Relaxed structures from a DFT study of the reaction O-AlMe2* + MeOH → O-AlMe(OMe)* + CH4 (co-reactant's ligand exchange; following O-H* + AlMe3 → O-AlMe2* + CH4; the grafted Al is bonded to one O and one OH of the surface) on α-cristobalite SiO2(101) with 4.9 single silanols per nm²

They can include metastable forms, forms that only their symmetry keeps from distorting, and reference structures, such as a clean host or a free molecule. Many lattices were held, and may come from another functional. Learned potentials proposed many of the starting structures, and made any amorphous part.

A slab (1 Al, 2 C, 21 H, 65 O and 32 Si atoms), relaxed in r2SCAN+rVV10 with the first 40 atoms held:
121
Lattice="12.8567 0 0 -2.0524 12.6918 0 0 0 25" pbc="T T F"
H 7.08 2.814 6
H 3.353 5.987 6
H -0.375 9.16 6
H 8.755 12.333 6
H 1.73 0.184 6.474
H 10.859 3.357 6.474
H 7.132 6.53 6.474
H 3.405 9.703 6.474
O 5.86 1.102 7.332
O 2.133 4.275 7.332
O 11.262 7.448 7.332
O 7.535 10.621 7.332
Si 6.589 2.542 7.355
Si 2.862 5.715 7.355
Si -0.866 8.888 7.355
Si 8.264 12.061 7.355
Si 2.254 0.295 7.843
O 9.267 0.518 7.774
Si 11.383 3.467 7.843
O 5.539 3.691 7.774
Si 7.656 6.64 7.843
O 1.812 6.864 7.774
Si 3.929 9.813 7.843
O 10.941 10.037 7.774
O 0 2.816 7.898
O 9.129 5.989 7.898
O 5.402 9.162 7.898
O 1.675 12.335 7.898
Si 5.232 0.017 8.345
O 2.383 1.84 8.29
Si 1.505 3.19 8.345
O 11.512 5.013 8.29
Si 10.634 6.363 8.345
O 7.785 8.186 8.29
Si 6.907 9.536 8.345
O 4.058 11.358 8.29
O 7.806 2.577 8.414
O 4.078 5.75 8.414
O 0.351 8.923 8.414
O 9.481 12.096 8.414
Si 9.107 1.72 8.855
O 10.407 2.676 8.867
Si 5.378 4.894 8.856
O 6.681 5.849 8.864
Si 1.65 8.063 8.851
O 2.953 9.021 8.865
Si 10.783 11.237 8.856
O -0.775 12.196 8.864
O 5.216 0.672 9.819
O 1.517 3.842 9.817
O 10.647 7.006 9.824
O 6.936 10.188 9.82
O 1.457 7.457 10.334
O 8.926 1.147 10.363
O 5.194 4.343 10.365
O 10.603 10.653 10.352
O 0.044 2.204 11.246
O 9.171 5.363 11.246
O 5.443 8.532 11.208
Si 6.249 9.933 11.247
Si 4.517 0.472 11.259
Si 0.833 3.623 11.257
Si 9.963 6.778 11.261
O 1.678 11.754 11.271
O 3.552 1.711 11.606
O -0.19 4.838 11.564
O 8.947 7.994 11.581
O 5.223 11.146 11.57
Si 9.396 1.375 11.9
Si 5.64 4.57 11.908
Si 1.912 7.719 11.867
Si 11.069 10.881 11.892
O 3.384 7.111 12.146
O 10.862 0.785 12.192
O 7.109 3.958 12.182
O 2.043 9.292 12.167
O -0.328 10.272 12.182
O -1.683 12.455 12.231
O 5.735 0.491 12.345
O 9.47 2.939 12.277
O 5.77 6.14 12.282
Si 12.424 1.152 12.393
O 1.981 3.671 12.388
Si 8.659 4.331 12.395
O 11.113 6.805 12.399
Si 4.925 7.511 12.368
O 7.387 9.966 12.395
Si 1.227 10.672 12.416
Si 4.988 12.313 12.648
Si -0.411 5.945 12.73
Si 8.724 9.11 12.738
O 8.331 0.56 12.836
Si 3.299 2.811 12.787
O 0.854 6.95 12.823
O 9.985 10.114 12.827
O 4.579 3.809 12.855
O 5.159 8.261 13.805
O 1.59 11.257 13.847
O -0.155 1.815 13.852
O 8.917 5.013 13.854
O -0.758 5.208 14.142
O 4.562 11.529 14.082
H 0.768 1.786 14.158
O 2.938 2.126 14.193
H 9.834 4.982 14.166
H 6.055 8.176 14.166
O 8.367 8.383 14.152
H 4.952 10.646 14.212
H -0.325 4.366 14.328
H 8.76 7.519 14.324
H 3.618 1.52 14.631
Al 2.817 11.638 15.003
H 6.587 1.653 15.145
O 4.759 0.66 15.281
C 5.751 1.503 15.841
H 5.313 2.483 16.053
H 3.376 9.388 16.083
C 3.141 10.394 16.453
H 6.146 1.093 16.777
H 2.261 10.29 17.096
H 3.97 10.7 17.1

A slab (1 Al, 2 C, 21 H, 65 O and 32 Si atoms), relaxed in r2SCAN+rVV10 with the first 40 atoms held:
121
Lattice="12.8567 0 0 -2.0524 12.6918 0 0 0 25" pbc="T T F"
H 7.08 2.814 6
H 3.353 5.987 6
H -0.375 9.16 6
H 8.755 12.333 6
H 1.73 0.184 6.474
H 10.859 3.357 6.474
H 7.132 6.53 6.474
H 3.405 9.703 6.474
O 5.86 1.102 7.332
O 2.133 4.275 7.332
O 11.262 7.448 7.332
O 7.535 10.621 7.332
Si 6.589 2.542 7.355
Si 2.862 5.715 7.355
Si -0.866 8.888 7.355
Si 8.264 12.061 7.355
Si 2.254 0.295 7.843
O 9.267 0.518 7.774
Si 11.383 3.467 7.843
O 5.539 3.691 7.774
Si 7.656 6.64 7.843
O 1.812 6.864 7.774
Si 3.929 9.813 7.843
O 10.941 10.037 7.774
O 0 2.816 7.898
O 9.129 5.989 7.898
O 5.402 9.162 7.898
O 1.675 12.335 7.898
Si 5.232 0.017 8.345
O 2.383 1.84 8.29
Si 1.505 3.19 8.345
O 11.512 5.013 8.29
Si 10.634 6.363 8.345
O 7.785 8.186 8.29
Si 6.907 9.536 8.345
O 4.058 11.358 8.29
O 7.806 2.577 8.414
O 4.078 5.75 8.414
O 0.351 8.923 8.414
O 9.481 12.096 8.414
Si 9.107 1.72 8.855
O 10.407 2.676 8.867
Si 5.378 4.894 8.856
O 6.681 5.849 8.864
Si 1.65 8.063 8.851
O 2.953 9.021 8.865
Si 10.783 11.237 8.856
O -0.775 12.197 8.864
O 5.217 0.675 9.818
O 1.517 3.842 9.817
O 10.648 7.007 9.824
O 6.933 10.189 9.82
O 1.458 7.457 10.334
O 8.928 1.146 10.363
O 5.194 4.342 10.364
O 10.604 10.651 10.351
O 0.044 2.206 11.247
O 9.172 5.365 11.247
O 5.445 8.533 11.212
Si 6.25 9.935 11.25
Si 4.519 0.472 11.258
Si 0.835 3.623 11.258
Si 9.965 6.78 11.262
O 1.682 11.753 11.266
O 3.551 1.708 11.605
O -0.187 4.84 11.566
O 8.949 7.997 11.581
O 5.223 11.147 11.577
Si 9.398 1.376 11.899
Si 5.642 4.567 11.907
Si 1.915 7.719 11.867
Si 11.072 10.882 11.89
O 3.386 7.111 12.145
O 10.864 0.784 12.193
O 7.111 3.956 12.18
O 2.046 9.292 12.167
O -0.324 10.273 12.179
O -1.68 12.456 12.226
O 5.736 0.493 12.343
O 9.474 2.94 12.273
O 5.771 6.138 12.281
Si 12.426 1.151 12.393
O 1.984 3.67 12.389
Si 8.662 4.331 12.394
O 11.115 6.806 12.399
Si 4.927 7.509 12.369
O 7.391 9.969 12.395
Si 1.231 10.673 12.412
Si -0.409 5.947 12.731
Si 8.727 9.112 12.738
Si 4.989 12.318 12.651
O 8.333 0.564 12.837
Si 3.3 2.808 12.787
O 0.856 6.952 12.824
O 9.989 10.116 12.828
O 4.583 3.804 12.854
O 5.161 8.254 13.808
O 1.593 11.262 13.842
O -0.152 1.81 13.853
O 8.917 5.011 13.854
O -0.757 5.212 14.143
O 4.563 11.539 14.089
H 0.772 1.784 14.158
O 2.94 2.123 14.194
H 9.834 4.978 14.169
H 6.057 8.168 14.169
O 8.37 8.386 14.153
H 4.959 10.66 14.224
H -0.315 4.377 14.337
H 8.768 7.525 14.327
H 3.616 1.522 14.644
Al 2.813 11.636 15.006
O 4.748 0.654 15.301
H 5.831 2.406 15.402
C 5.684 1.481 15.971
H 6.659 0.988 16.075
H 3.445 9.393 16.068
C 3.143 10.378 16.443
H 5.323 1.741 16.972
H 2.244 10.217 17.046
H 3.927 10.716 17.131

A slab (1 Al, 2 C, 21 H, 65 O and 32 Si atoms), relaxed in r2SCAN+rVV10 with the first 40 atoms held:
121
Lattice="12.8567 0 0 -2.0524 12.6918 0 0 0 25" pbc="T T F"
H 7.08 2.814 6
H 3.353 5.987 6
H -0.375 9.16 6
H 8.755 12.333 6
H 1.73 0.184 6.474
H 10.859 3.357 6.474
H 7.132 6.53 6.474
H 3.405 9.703 6.474
O 5.86 1.102 7.332
O 2.133 4.275 7.332
O 11.262 7.448 7.332
O 7.535 10.621 7.332
Si 6.589 2.542 7.355
Si 2.862 5.715 7.355
Si -0.866 8.888 7.355
Si 8.264 12.061 7.355
Si 2.254 0.294 7.843
O 9.266 0.518 7.774
Si 11.383 3.467 7.843
O 5.539 3.691 7.774
Si 7.656 6.64 7.843
O 1.812 6.864 7.774
Si 3.929 9.813 7.843
O 10.942 10.037 7.774
O 0 2.816 7.898
O 9.129 5.989 7.898
O 5.402 9.162 7.898
O 1.675 12.335 7.898
Si 5.232 0.017 8.345
O 2.383 1.84 8.29
Si 1.505 3.19 8.345
O 11.512 5.013 8.29
Si 10.634 6.363 8.345
O 7.785 8.186 8.29
Si 6.907 9.536 8.345
O 4.058 11.358 8.29
O 7.806 2.577 8.414
O 4.078 5.75 8.414
O 0.351 8.923 8.414
O 9.48 12.096 8.414
Si 9.107 1.719 8.855
O 10.407 2.676 8.868
Si 5.378 4.894 8.856
O 6.681 5.85 8.865
Si 1.651 8.064 8.851
O 2.954 9.021 8.865
Si 10.783 11.237 8.856
O -0.776 12.197 8.865
O 5.218 0.677 9.817
O 1.517 3.843 9.817
O 10.645 7.005 9.825
O 6.937 10.192 9.818
O 1.46 7.462 10.336
O 8.927 1.143 10.362
O 5.195 4.343 10.365
O 10.607 10.649 10.35
O 5.448 8.537 11.209
Si 6.251 9.94 11.247
Si 4.519 0.479 11.257
O 0.034 2.22 11.253
Si 0.832 3.633 11.258
O 9.168 5.374 11.261
Si 9.964 6.787 11.266
O 1.678 11.763 11.268
O 3.555 1.719 11.604
O -0.181 4.857 11.564
O 8.954 8.009 11.585
O 5.223 11.152 11.57
Si 9.398 1.376 11.898
Si 5.643 4.572 11.908
Si 1.919 7.73 11.867
Si 11.075 10.889 11.888
O 3.389 7.119 12.147
O 10.862 0.783 12.194
O 7.11 3.957 12.183
O 2.051 9.303 12.164
O -0.323 10.279 12.185
O -1.675 12.466 12.21
O 5.737 0.496 12.342
O 9.474 2.941 12.265
O 5.773 6.143 12.278
Si 12.424 1.155 12.392
O 1.981 3.676 12.39
Si 8.66 4.33 12.4
O 11.117 6.816 12.403
Si 4.93 7.514 12.367
O 7.39 9.978 12.394
Si 1.232 10.682 12.414
Si 4.989 12.319 12.647
Si -0.404 5.961 12.732
Si 8.729 9.127 12.739
O 8.332 0.566 12.837
Si 3.3 2.817 12.787
O 0.858 6.968 12.826
O 9.99 10.131 12.828
O 4.579 3.816 12.856
O 5.166 8.26 13.806
O 1.597 11.268 13.844
O -0.154 1.8 13.858
O 8.916 4.992 13.867
O -0.749 5.226 14.145
O 4.563 11.535 14.083
H 0.771 1.776 14.159
O 2.94 2.131 14.193
H 9.833 4.964 14.178
H 6.063 8.176 14.165
O 8.368 8.408 14.156
H 4.952 10.652 14.211
H -0.287 4.405 14.352
H 8.801 7.572 14.362
H 3.623 1.53 14.633
Al 2.819 11.652 15.003
O 4.765 0.674 15.28
H 6.663 1.538 15.356
C 5.721 1.503 15.92
H 5.329 2.522 15.983
H 3.407 9.414 16.094
C 3.132 10.411 16.459
H 5.937 1.153 16.936
H 2.233 10.279 17.07
H 3.929 10.738 17.135

A slab (1 Al, 2 C, 21 H, 65 O and 32 Si atoms), relaxed in r2SCAN+rVV10 with the first 40 atoms held:
121
Lattice="12.8567 0 0 -2.0524 12.6918 0 0 0 25" pbc="T T F"
H 7.08 2.814 6
H 3.353 5.987 6
H -0.375 9.16 6
H 8.755 12.333 6
H 1.73 0.184 6.474
H 10.859 3.357 6.474
H 7.132 6.53 6.474
H 3.405 9.703 6.474
O 5.86 1.102 7.332
O 2.133 4.275 7.332
O 11.262 7.448 7.332
O 7.535 10.621 7.332
Si 6.589 2.542 7.355
Si 2.862 5.715 7.355
Si -0.866 8.888 7.355
Si 8.264 12.061 7.355
Si 2.254 0.295 7.843
O 9.267 0.518 7.774
Si 11.383 3.467 7.843
O 5.539 3.691 7.774
Si 7.656 6.64 7.843
O 1.812 6.864 7.774
Si 3.929 9.813 7.843
O 10.941 10.037 7.774
O 0 2.816 7.898
O 9.129 5.989 7.898
O 5.402 9.162 7.898
O 1.675 12.335 7.898
Si 5.232 0.017 8.345
O 2.383 1.84 8.29
Si 1.505 3.19 8.345
O 11.512 5.013 8.29
Si 10.634 6.363 8.345
O 7.785 8.186 8.29
Si 6.907 9.536 8.345
O 4.058 11.358 8.29
O 7.806 2.577 8.414
O 4.078 5.75 8.414
O 0.351 8.923 8.414
O 9.481 12.096 8.414
Si 10.771 11.238 8.843
Si 9.105 1.72 8.851
O 10.41 2.672 8.866
Si 5.382 4.895 8.85
O 6.683 5.851 8.864
Si 1.651 8.066 8.856
O 2.954 9.021 8.866
O -0.773 12.183 8.872
O 5.23 0.624 9.847
O 1.55 3.796 9.84
O 10.69 7.009 9.82
O 6.955 10.181 9.82
O 8.899 1.151 10.348
O 10.48 10.651 10.319
O 5.214 4.33 10.352
O 1.464 7.501 10.36
O 9.305 5.261 11.193
O 5.516 8.495 11.212
Si 4.639 0.381 11.334
O 0.162 2.084 11.277
Si 0.93 3.512 11.3
Si 10.044 6.7 11.258
Si 6.307 9.907 11.266
O 1.794 11.658 11.34
O -0.116 4.701 11.638
O 8.985 7.864 11.617
O 5.292 11.101 11.63
O 3.633 1.584 11.725
Si 11.056 10.771 11.818
Si 9.437 1.317 11.867
Si 5.728 4.544 11.874
Si 1.956 7.677 11.895
O -0.329 10.118 11.857
O 10.91 0.674 12.011
O 7.201 3.922 12.094
O 3.442 7.082 12.098
O 9.575 2.873 12.289
O 5.847 6.109 12.265
O 2.038 9.229 12.342
O -1.645 12.312 12.291
O 5.839 0.387 12.415
Si 12.445 1.019 12.36
O 2.085 3.549 12.427
Si 8.752 4.26 12.35
O 11.207 6.723 12.383
Si 4.984 7.47 12.354
O 7.482 9.89 12.381
Si 1.144 10.578 12.354
O 8.42 0.539 12.845
Si 3.446 2.757 12.838
O 4.689 3.785 12.836
Si -0.338 5.851 12.754
O 0.936 6.843 12.839
Si 8.776 8.998 12.752
O 10.075 9.969 12.833
Si 5.104 12.22 12.792
O -0.223 1.647 13.849
O 8.971 4.993 13.797
O 5.16 8.182 13.814
O 1.052 11.204 13.829
H 9.874 4.943 14.144
O -0.697 5.155 14.186
H 6.061 8.179 14.17
O 8.446 8.283 14.178
H 4.848 10.544 14.226
O 4.935 11.505 14.235
O 3.358 2.202 14.347
H 8.693 7.351 14.253
H 0.404 1.145 14.406
H -0.292 4.297 14.358
H 2.68 1.551 14.6
Al 0.357 11.495 15.329
O 1.654 0.351 15.474
H 0.25 1.344 16.626
H 1.122 9.478 16.637
C 1.268 0.956 16.716
H -0.615 9.709 16.818
C 0.347 10.234 16.782
H 1.947 1.782 16.944
H 1.292 0.233 17.537
H 0.499 10.692 17.763
